Q: What does r2SCAN give for MnRuIr3 (space group C2/m)?
A: The Ru quadrupolar coupling magnitude is 16.7 MHz and the highest Ru NQR frequency is 4.89 MHz.

Q: What does r²SCAN+rVV10 give for C17H14Cl2O4 (space group P-1, no. 2)?
A: The effective hole mass along a direction 16 degrees from the crystallographic b axis is 14 m_0 and the effective mass of holes at 22° to the a-axis is 36 m_0.

Q: What does r²SCAN+U+rVV10 give for the rubidium silver molybdenum bromide RbAg2MoBr8 (space group P-1, no. 2)?
A: The average volume per atom is 29 Å^3/atom.

Q: What does r2SCAN give for intermetallic Hf4ZnIn2 (space group Cmmm, no. 65)?
A: The ε″ (interband, 0.5 eV) is 48, the ε″ (interband, 0.75 eV) is 32, the ε″ (interband, 1 eV) is 30, the ε″ (interband, 1.25 eV) is 33, the ε″ (interband, 1.5 eV) is 27 and the ε″ (interband, 2 eV) is 24.

Q: What does r2SCAN give for the sodium silver barium fluoride Na4Ag3BaF12 (space group Im-3, no. 204)?
A: The average volume per atom is 14 Å^3/atom.

Task: estimate the r²SCAN+rVV10 result for C16H4F10N4 (space group P-1, no. 2).
Answer: dE_g/dP -78.5 meV/GPa, calculated slope of Eg versus the natural logarithm of volume 1.22 eV, calculated volume deformation potential of the minimum direct band gap 1.07 eV and bulk modulus B 15.6 GPa

Q: What does r2SCAN give for the chromium nickel silicide CrNiSi (space group P-62m, no. 189)?
A: The DOS(EF) is 0.38 per eV per atom.

Q: What does r2SCAN give for intermetallic La5ZnGa2 (space group I4/mcm, no. 140)?
A: The La 5d orbital occupancy per atom is 2.3, the occupied La 5d band centre relative to EF is -1.20 eV, the La 4f orbital occupancy per atom is 0.1, the occupied La 4f band centre relative to EF is -0.77 eV, the Zn 3d orbital occupancy per atom is 9.9 and the occupied Zn 3d band centre relative to EF is -6.85 eV.

Q: What does r²SCAN+rVV10 give for K2HgGeSe4 (space group I-42m, no. 121)?
A: The ΔHf is -0.8 eV per atom.

Task: estimate the r²SCAN+U shifted to the HSE06 gap result for RbFe(SO4)2 (space group P-3, no. 147).
Answer: long-wavelength limit of the optical refractive index n∞ 1.68, high-frequency dielectric constant ε∞ 2.82, index of refraction at 589 nm 1.72, optical birefringence (λ → ∞) 0.005, birefringence (λ = 589 nm) 0.004 and Abbe number 20

Task: estimate the r2SCAN result for the lanthanum nickel nitride La2NiN3 (space group Immm, no. 71).
Answer: mean La Bader volume 18.5 Å3, mean Ni Bader volume 11.8 Å3 and mean N Bader volume 13.2 Å3

Q: What does r2SCAN give for intermetallic V12Co (space group R-3m, no. 166)?
A: The μ_Co is 0.76 μ_B.